Computed values

Compound  Space group  Method  Shear modulus μ [GPa]  Modulus of elasticity in tension [GPa]
Co8 Ir15 Zn9  P3m1  r²SCAN  119  307
Cu6 Na1 O8  Fm3̄m  r²SCAN+U  43  116
Ga1 Na10 P6 Ta1  P2₁/c  r²SCAN  20  50
Ge1 Sc4 Te4  P2₁/m  r²SCAN+rVV10  27  67
As1 O3 Sc1  R3̄  r²SCAN+rVV10  28  70
Sc3VO  P4/mmm  r²SCAN  58  145
chalcopyrite CdSnP2  I-42d  r²SCAN+rVV10  31  81
F6 In1 P1  R3̄  r²SCAN  6  16
Ca1 Fe1 La1 O6 Ta1  Pc  r²SCAN+U  60  160
Ba1 O4 Si1 Sr1  P2₁2₁2₁  GGA-PBEsol  49  123
Bi7As9O24  P1  r²SCAN  21  49
Al2 Ge1 Mn1 N4  Pmn2₁  r²SCAN  102  260
Al6 Ni3 Ru2  P3̄m1  r²SCAN  112  276
BaPd2Hg2  I4/mmm  r²SCAN  15  42
TiNb5C4  C2/m  r²SCAN  115  296
Cs1 F2 Nb1 O5 W1  P1  r²SCAN+rVV10  25  63